Simulation summary

Formula & Case & Functional & Remark & Product complex (PC) electronic energy relative to infinitely separated reactants [kJ mol⁻¹] \\
\hline
the aqueous oxidation of the Si-H bond of SiH(SiH3)(OH)-H (a cluster model of silicon) by peracetic acid & 3 further explicit waters, etchant at 1 mol/L, multistep oxidation & ωB97M-V/SMD//B3LYP-D4 & this method missed its lab check & -489.9 \\
Si-Si bond cleavage in Si(OH)3-SiH2F (a cluster model of silicon) by OH⁻ in aqueous solution & extra explicit waters: 3, etchant: 1 M, mechanism: associative & ωB97M-V/SMD//B3LYP-D4 & this method missed its lab check & -208.7 \\
aqueous H3PO4 attack breaking the Si-O bond of Si(CH2OH)(OH)2-OSiH3 (cluster model of a low-k dielectric film or a silane monolayer) & extra explicit waters: 3, etchant: 1 M, mechanism: associative & ωB97M-V/SMD//B3LYP-D4 & this method missed its lab check & -34.9 \\
AlF2(H2O)–OAl(OH)2(H2O) + H2O (aqueous Al–O cleavage, Al2O3 cluster model) & 3 extra explicit H2O, pure water, hydrolysis reaction & ωB97M-V/SMD//B3LYP-D4 & this method missed its lab check; includes the metal's uptake of water; the metal may hold too few waters; forms with a further bridge, which can be much lower, were left out & -89.3 \\
aqueous cleavage of the Si-O bond of Si(OH)3-OAl(OH)3⁻ (a cluster model of a silicate of Al) by water (helped by H3PO4) & extra explicit waters: 3, etchant: 1 M, mechanism: associative & ωB97M-V/SMD//B3LYP-D4 & this method missed its lab check; includes the metal's uptake of water; the metal may hold too few waters; forms with a further bridge, which can be much lower, were left out & -89.1 \\
NH3-aided attack of water that breaks the Ge–Ge bond of the Ge cluster model Ge(OH)3-GeH3 in the aqueous phase & extra explicit waters: 3, etchant: 1 M, mechanism: associative & ωB97M-V/SMD//B3LYP-D4 & this method missed its lab check & -32.1 \\
aqueous cleavage of the Ge-Ge bond of Ge(OH)2-Ge on an edge of a ten-atom cage cut from germanium and capped with H, as on a (100) face (a cluster model of germanium) by F⁻ & extra explicit waters: 3, etchant: 1 M, mechanism: associative & ωB97M-V/SMD//B3LYP-D4 & this method missed its lab check & -5.8 \\
Si-Si bond cleavage in Si(SiH3)(OH)2-SiH3 (a cluster model of silicon) by F⁻ in aqueous solution & extra explicit waters: 6, etchant: 1 M, mechanism: associative & ωB97M-V/SMD//B3LYP-D4 & this method missed its lab check & -145.4 \\
scission of the Hf–O linkage in Hf(OH)3–OAl(OH)2(H2O) (cluster representing doped or mixed HfO2) by H2O2 in water, with no O–O cleavage of the etchant & with 3 extra explicit water molecules and 1 M etchant, route where the new group first attaches to the metal & ωB97M-V/SMD//B3LYP-D4 & this method missed its lab check; includes the metal's uptake of water; the metal may hold too few waters; forms with a further bridge, which can be much lower, were left out & -154.6 \\
aqueous-phase splitting of the Ga(OH)2(H2O)-OZn(OH)(H2O)2 cluster at its Ga-O linkage by HCl (model for IGZO, ITO and other In, Ga, Zn or Sn oxides) & via initial addition of the incoming ligand to the metal, 1 M etchant as a preformed complex, 3 added explicit waters & ωB97M-V/SMD//B3LYP-D4 & this method missed its lab check; includes the metal's uptake of water; the metal may hold too few waters; forms with a further bridge, which can be much lower, were left out & -107.9 \\
aqueous AlCl2(H2O)-NHAl(OH)2(H2O) + HF2⁻ reaction (Al–N cleavage, AlN cluster model) & with 3 extra explicit water molecules and 1 M etchant, route where the new group first attaches to the metal & ωB97M-V/SMD//B3LYP-D4 & this method missed its lab check; includes the metal's uptake of water; the metal may hold too few waters; forms with a further bridge, which can be much lower, were left out & -191.9 \\
Si(OH)F2–GeH3 + H2O (aqueous Si–Ge cleavage, SiGe cluster model) & 3 additional explicit water molecules, pure water, associative mechanism & ωB97M-V/SMD//B3LYP-D4 & this method missed its lab check & -124.3 \\